1. substitutional N on the O site in amorphous Ga-Zn-O (Ga:Zn = 1:1): DD-PBE0 (remark: a learned potential made the glass; not checked against measurements, and a related check on crystals missed) transition energy E(+1/-1), standard deviation over sites 0.30 eV, SD over sites of the (+1/-1) CTL above the VBM 0.27 eV